Simulation summary

OH-terminated α-cristobalite SiO$_{2}$(101) with 4.9 single Si-OH groups per nm², band of the O-H stretch of weakly hydrogen-bonded OH bonded to Si (one mode per cell) at the reacting site before the step O-H* + InMe3 → O-InMe2* + CH4, cell area 1.6 nm² by r2SCAN+rVV10 (remark: not checked against measurements) => surface-normal component of the infrared intensity per cell 18 km/mol
otherwise hydrogen-covered silicon (110) face, band of the antisymmetric deformation of SiH3 bonded to Si (2 modes per cell) at the reacting site after the step SiH4(g) → SiH3* + H* (at two bonded surface atoms (bare Si and bare Si)), cell area 1.3 nm² by DFT (PBEsol) (remark: not checked against measurements; the product may have lower forms) => surface-normal component of the infrared intensity per cell 3.3 km/mol